First-principles data

GGA-PBEsol gives zirconium titanium oxide (ZrTiO2) in No. 150 (remark: doubtful: it includes the strain energy of another functional's geometry) a formation enthalpy of -2.87 eV atom⁻¹.
GGA-PBEsol predicts that a (0001) slab of Fe-Ni compound Fe3Ni2 in No. 166 (d_slab = 8.2 Å) has a density of states within about 0.2 eV of the Fermi energy of 1.436 states/eV per atom, a spin polarisation in the vicinity of the Fermi level of -69.46 % and a largest atomic spin magnetic moment of 3.063 Bohr magnetons.
r²SCAN gives gallium aluminum arsenide (GaAl2As3) in No. 156 an a-axis length of 4.012 Å and a c-axis lattice parameter of 9.824 Å.
r²SCAN+D4 gives mercury substituting for aluminum (Hg_Al) (site 1 of 2) in indium aluminum phosphide (In5Al2P7) in No. 8 (substituted fraction x = 1/6) (remark: doubtful: it includes the strain energy of another functional's geometry) a substitution energy E_sub of 2.29 eV.
HSE06@PBE gives polar orthorhombic ZrO2(100) surface (d_slab = 5.3 Å) (remark: doubtful: the cells may differ in a second way, such as a distortion that only some of them made, so their differences needn't come from the stated change) an ionization energy of 8.55 eV.
GGA-PBE gives a sheet of InGa7Se5S3 a hole conductivity effective mass (directional harmonic mean) of 2.872 m_e and a mixing energy relative to isostructural In8Se5S3 and Ga8Se5S3 sheets of 8.692 meV atom⁻¹.
MS2 gives a (11-20) slab of indium gallium telluride (InGaTe2) in No. 166 (d_slab = 4.2 Å) (remark: doubtful: it includes the strain energy of another functional's geometry) a surface energy of 0.20 J m⁻².
MACE-MPA-0 (machine-learned potential) predicts that a (11-20) slab of indium gallium antimonide (In4GaSb5) in No. 160 (d_slab = 4.6 Å) has a surface energy of 0.33 J m⁻².
MACE-MPA-0 (machine-learned potential) predicts that the W-Re compound W3Re in No. 71 has a formation enthalpy of 0.05 eV atom⁻¹.
GGA-PBEsol predicts that rutile VO2(100) surface in No. 136 (d_slab = 9.1 Å) has a workfunction of 5.71 eV. Experiment gives VO2 (P21/c) a work function of 4.81 eV.
PET-OMat-S (machine-learned potential) predicts that a 2D form of 2H-TaS2 (1L nanosheet) (remark: doubtful: it includes the strain energy of another functional's geometry) has a formation enthalpy of -1.06 eV atom⁻¹.
GFN1-xTB (tight binding) gives niobium substituting for tungsten (Nb_W) (site 1 of 2) in tantalum tungsten molybdenum sulfide (TaW2MoS8) in No. 25 (12.5% Nb-doped) a density of states within about 0.4 eV of the Fermi energy of 0.379 states/eV per atom.